{"compound": "GdMoO6Ti", "space_group": "P212121, #19", "method": "r2SCAN+U", "remark": "without LO-TO splitting", "maximum zone-center phonon frequency (no LO-TO splitting) [cm-1]": 829}
{"compound": "BCuSe2", "space_group": "Pna21, #33", "method": "HSE", "remark": "without LO-TO splitting", "maximum zone-center phonon frequency (no LO-TO splitting) [cm-1]": 645}
{"compound": "Zn2Si2AsP3", "space_group": "C2", "method": "r²SCAN", "volume per atom [A^3/atom]": 19.5}
{"compound": "CaCoNi3O8", "space_group": "R-3m, #166", "method": "r2SCAN+U", "remark": "the magnetic order is undecided", "max. atomic moment [μB]": 0.53, "μ_0M [T]": 0.08, "magnitude of the spin polarization at the Fermi level [%]": 100, "min(E_non-FM) − E_FM [meV per magnetic atom]": 1}
{"compound": "BaCs2SnTe4", "space_group": "P21/c, #14", "system": "temperature: 300, mass of: Cs, mass: 39.1", "method": "Boltzmann equation in PET-MAD, on a structure that the potential relaxed and DFT didn't, with Cs's mass set to 39.1", "orientationally averaged κ_ph at T = 300 K from the BTE with a machine-learned force field and an artificial mass for one element [W/mK]": 0.30, "largest principal value of the MLIP-BTE lattice thermal conductivity tensor at 300 K after mass substitution on one element [W/mK]": 0.31, "smallest eigenvalue of κ_lat (MLIP, phonon BTE, T = 300 K, one element's mass altered) [W/mK]": 0.29, "κ_L,max/κ_L,min at 300 K with the mass of one element altered (MLIP, BTE)": 1.07, "average κ_L at 300 K without isotope scattering (MLIP, BTE, one element's mass altered) [W/mK]": 0.30, "mean frequency-normalised phonon broadening at 300 K from Boltzmann transport using an ML force field with one element's atomic mass artificially changed [%]": 4.42}
{"compound": "CaLiO4P", "space_group": "P63, #173", "method": "r²SCAN", "magnetization M [μ_B/atom]": 0.00}
{"compound": "AuCd2GaTe4", "space_group": "I-42m, #121", "method": "HSE06+D3", "heat of formation [eV per atom]": -0.34}
{"compound": "MnN5SrTh2", "space_group": "I4/mcm, #140", "method": "r²SCAN", "volume per atom [A^3/atom]": 14.6}
{"compound": "VWO4", "space_group": "P21/c", "method": "r2SCAN+U", "heat of formation [eV per atom]": -2.31}
{"compound": "Al2PbTe4", "space_group": "Pccn, #56", "method": "r²SCAN", "magnetization M [μ_B/atom]": 0.00}
{"compound": "GeMn2", "space_group": "P4/nmm, #129", "method": "r²SCAN", "B_0 [GPa]": 100}
{"compound": "Mg3O4Zn", "space_group": "Pm-3m, #221", "system": "temperature: 300, mass of: Zn, mass: 24.3", "method": "Boltzmann equation in r2SCAN, with Zn's mass set to 24.3", "r2SCAN Boltzmann-transport lattice thermal conductivity κ_lat at 300 K, averaged over x, y and z, with the mass of one element artificially changed [W/mK]": 39.69, "lattice thermal conductivity along the most conductive direction at 300 K (BTE, r2SCAN, atomic mass of one element changed) [W/mK]": 39.69, "smallest principal component of the lattice thermal conductivity tensor at 300 K from the Boltzmann transport equation with r²SCAN and a modified mass for one element [W/mK]": 39.69, "ratio of κ_ph along the most conductive direction to that along the least conductive at 300 K with one element assigned a different mass (Boltzmann transport, r²SCAN meta-GGA)": 1.00, "isotopically pure average lattice thermal conductivity at 300 K (r2SCAN, BTE, one element's mass changed) [W/mK]": 41.78, "average frequency-normalised phonon broadening at 300 K from Boltzmann transport in r2SCAN with a modified mass for one element [%]": 1.06}
{"compound": "Cu2S4SbTl", "space_group": "P3121, #152", "method": "HSE", "theoretical bandgap energy [eV]": 1.62}
{"compound": "ScAlCO", "space_group": "P3m1", "method": "r2SCAN+rVV10", "heat of formation [eV per atom]": -1.95}
{"compound": "Al4GeSiTe2", "space_group": "Cm, #8", "method": "HSE", "birefringence Δn (λ = 248 nm, HSE06 bands)": 0.975, "index of refraction at λ = 248 nm (HSE06)": 2.38}
{"compound": "CaCuZn4", "space_group": "P-6m2, #187", "system": "(11-20) surface plane", "method": "GGA-PBEsol", "surface energy [J/m2]": 1.15}
{"compound": "Ni3Si2", "space_group": "Cmcm, #63", "system": "(1 3 0) surface plane, spin polarisation off", "method": "r²SCAN", "work function [eV]": 4.84}
{"compound": "Ag5Te4", "space_group": "Pmm2, #25", "method": "r²SCAN", "rms group velocity of electrons at the Fermi energy [10⁵ m/s]": 4.88, "ħω_p,a [eV]": 3.78, "plasma frequency along the b axis [eV]": 3.93, "plasma frequency along the c axis [eV]": 2.71}
{"compound": "GeMg3Te", "space_group": "R3m, #160", "method": "HSE", "theoretical smallest direct gap [eV]": 1.69}
{"compound": "Cl4Ga2O", "space_group": "P-1, #2", "method": "r2SCAN+rVV10", "shear modulus G [GPa]": 8, "Young's modulus [GPa]": 21}
{"compound": "O6SnTi2", "space_group": "Pbcn, #60", "method": "r²SCAN", "density ρ [g/cm³]": 5.33, "decomposition energy (negative if stable) [meV per atom]": 19, "cohesive energy per atom [eV per atom]": 6.12}
{"compound": "H4Li2Pd", "space_group": "Cmce, #64", "method": "r²SCAN", "density ρ [g/cm³]": 3.38, "cohesive energy per atom [eV per atom]": 2.70, "D(E_F) [per eV per atom]": 0.092}
{"compound": "InGa12AlN14", "space_group": "Pmc21", "method": "phonons at Γ and the response to a field (r2SCAN)", "static dielectric constant ε_s (AMSET input)": 10.0, "ħω_po [meV]": 89}
{"compound": "CTeY2", "space_group": "R-3m, #166", "method": "HSE", "theoretical bandgap energy [eV]": 0.00}